Simulation summary

* alpha-quartz silica (P3₂21), As_Si–Al_Si center, charge +1, spin 1/2, about C1 symmetry, nucleus: O with 1 Si at 1.60 Å and 1 Al at 1.68 Å, 2.77 Å from the atom with the most spin: HSE06 (remark: HSE06, which gave the structure, may spread the hole too far) a_iso(¹⁷O) -4.86 MHz, axial component of the ¹⁷O hyperfine tensor, (A∥ − A_iso)/2 -13.1 MHz, quadrupolar coupling constant χ of oxygen-17 -3.26 MHz, quadrupole asymmetry parameter 0.75, N↑ − N↓ in the atom's Voronoi cell 0.076 electrons, integrated s spin density inside the atomic PAW sphere 0.001 electrons
* monoclinic hafnium oxide (P2₁/c), Hᵢ–Vac_O center, charge -2, spin 1/2, on the O site with 4 Hf at a mean 2.20 Å, about C1 symmetry, nucleus: O with 4 Hf at 2.06 to 2.31 Å and 1 H at 2.21 Å, 4.02 Å from the atom with the most spin: HSE06 a_iso(¹⁷O) -7.43 MHz, axial component of the ¹⁷O hyperfine tensor, (A∥ − A_iso)/2 -2.83 MHz, quadrupolar coupling constant χ of oxygen-17 -0.81 MHz, quadrupole asymmetry parameter 0.79, N↑ − N↓ in the atom's Voronoi cell 0.041 electrons, integrated s spin density inside the atomic PAW sphere 0.001 electrons
* sapphire (alumina), Hᵢ–Hᵢ center, charge +1, spin 1/2, about C1 symmetry, nucleus: O with 1 H at 1.76 Å and 4 Al at 1.87 to 2.01 Å, 1.76 Å from the atom with the most spin: DD-PBE0 on HSE06 geometries (remark: this charge is never the stable one) a_iso(¹⁷O) -59.0 MHz, axial component of the ¹⁷O hyperfine tensor, (A∥ − A_iso)/2 -16.0 MHz, quadrupolar coupling constant χ of oxygen-17 1.76 MHz, N↑ − N↓ in the atom's Voronoi cell 0.090 electrons